DFT results

Mn2PdNi3 in P2/m; DFT (r2SCAN); net magnetic moment: 1.60 μB per atom
Ca$_{2}$CuFeO$_{3}$S(100) surface in P4/nmm, no. 129, 7.5 Å thick film; hybrid DFT (HSE06); net magnetic moment: 0.62 μB per atom
YbFe$_{4}$Ge$_{2}$(100) surface in P4$_{2}$/mnm, no. 136, 10.6 Å thick film; rMS-RPBEl (remark: 4f moments left out); net magnetic moment: 0.89 μB per atom
VNbO$_{4}$(001) surface in I4$_{1}$/a, no. 88, 7.6 Å thick film; WC; net magnetic moment: 0.33 μB per atom